First-principles data

- Si(110) surface with H termination, neutral N atom on Si's site, A = 1.25 nm² per surface cell: r2SCAN+rVV10 (remark: this method missed its lab check) segregation energy from the sixth atomic layer to the top atomic layer, with that site's H gone to the gas as ½ H2 (negative if favourable) -1.97 eV